Q: What does r²SCAN give for Ca2N2Se (space group P-1)?
A: The hole effective mass at 14° from [10−1] is 1.3 m0, the hole effective mass at 21° from [1−11] is 1.7 m0 and the hole effective mass m_h* at 19° from [010] is 5.4 m0.

Q: What does r2SCAN+U give for CrY3O6 (space group R-3, rhombohedral)?
A: The m_h* (ab plane) is 5.9 m0 and the hole effective mass along c is 8.4 m0.

Task: estimate the r2SCAN+rVV10 result for Na3Fr2Cl5 (space group Immm, orthorhombic).
Answer: effective mass of holes in the b direction 6.5 m0 and hole effective mass along the a axis 13 m0

Q: What does r2SCAN+rVV10 give for C12H9ClN4O3 (space group Cc, monoclinic)?
A: The hole effective mass along the a axis is 1.6 m0.

Task: estimate the r2SCAN+U result for CrAcSrO4 (space group I4mm, tetragonal).
Answer: m_h* (ab plane) 2.8 m0

Task: estimate the r²SCAN result for Y(CH3ON)2(HCO2)3 (space group C2, monoclinic).
Answer: m_h* (13° from c*) 2.6 m0, effective mass of holes in the b direction 8.9 m0 and effective hole mass along a direction 13° from the a axis 12 m0

Task: estimate the r2SCAN+U result for Fe6Y2Sr4O15 (space group Fmm2, orthorhombic).
Answer: hole effective mass along the a axis 11 m0

Task: estimate the r²SCAN result for IrScYO6 (space group P-31c, trigonal).
Answer: m_h* (ab plane) 3.5 m0 and hole effective mass along c 4.3 m0

Task: estimate the r²SCAN result for BaHo2ZnO5 (space group Pnma).
Answer: effective mass of holes in the b direction 0.58 m0, hole effective mass along the a axis 0.95 m0 and hole effective mass along c 11 m0

Task: estimate the r²SCAN result for In2Ca2O5 (space group Pnma, orthorhombic).
Answer: hole effective mass along the a axis 0.66 m0 and hole effective mass along c 1.1 m0

Q: What does r²SCAN give for Cu2AgLiCl4 (space group I-42m, tetragonal)?
A: The m_h* (ab plane) is 2.7 m0 and the hole effective mass along c is 6.1 m0.

Task: estimate the r2SCAN+rVV10 result for K4P21I (space group Cmcm, orthorhombic).
Answer: hole effective mass along c 1.2 m0, effective mass of holes in the b direction 1.5 m0 and hole effective mass along the a axis 3.8 m0

Task: estimate the r2SCAN+rVV10 result for Na4RbBr5 (space group C2/m, monoclinic).
Answer: effective mass of holes in the b direction 2.7 m0, hole effective mass at 9° from [101] 3.3 m0 and hole effective mass at 9° from [10−1] 3.9 m0

Task: estimate the r2SCAN+rVV10 result for AsPSe4 (space group C2/c, monoclinic).
Answer: effective hole mass along a direction 4° from the a axis 0.40 m0, effective mass of holes in the b direction 0.79 m0 and m_h* (4° from c*) 1.2 m0

Q: What does r2SCAN+rVV10 give for RbSbCl6 (space group C2/c, monoclinic)?
A: The hole effective mass along [101] is 4.4 m0, the hole effective mass along [10−1] is 8.6 m0 and the effective mass of holes in the b direction is 10 m0.

Q: What does r²SCAN give for ZrO2 (space group Pnma, orthorhombic)?
A: The hole effective mass along the a axis is 1.1 m0, the effective mass of holes in the b direction is 1.4 m0 and the hole effective mass along c is 12 m0.

Q: What does r2SCAN+rVV10 give for AlGaZnTe3Se (space group P1, triclinic)?
A: The hole effective mass at 27° from [110] is 0.33 m0, the hole effective mass at 17° from [1−1−1] is 0.52 m0 and the hole effective mass at 15° from [1−11] is 2.4 m0.

Task: estimate the r²SCAN result for RhBaKO3 (space group C2/m, monoclinic).
Answer: effective mass of holes in the b direction 0.65 m0 and hole effective mass along c 30 m0

Task: estimate the r²SCAN result for Nb2Sr2O7 (space group Cmcm, orthorhombic).
Answer: hole effective mass along c 1.3 m0, hole effective mass along the a axis 33 m0 and effective mass of holes in the b direction 41 m0

Task: estimate the r²SCAN result for RhNiRbS3 (space group P21/m, monoclinic).
Answer: effective mass of holes in the b direction 0.72 m0 and hole effective mass along [101] 4.3 m0

Q: What does r²SCAN give for CuAu-ordered AlCuS2?
A: The m_h* (ab plane) is 1.1 m0 and the hole effective mass along c is 1.3 m0.
When AlCuS2 (I-42d) is measured, the hole mass is 1.1 m_e (single crystal, heavy holes, topmost valence band V1, from exciton translation mass 1.0-1.3, exciton reflectivity analysis).

Q: What does r²SCAN give for LiSr2CuAs2 (space group P-6m2)?
A: The m_h* (ab plane) is 0.21 m0 and the hole effective mass along c is 1.3 m0.

Task: estimate the r2SCAN+rVV10 result for CdBr (space group C2/m, monoclinic).
Answer: effective hole mass along a direction 9° from the a axis 1.1 m0, effective mass of holes in the b direction 2.3 m0 and m_h* (9° from c*) 3.8 m0

Task: estimate the r²SCAN result for PuTbBaO6 (space group P-31c, trigonal).
Answer: m_h* (ab plane) 7.2 m0 and hole effective mass along c 2.4 m0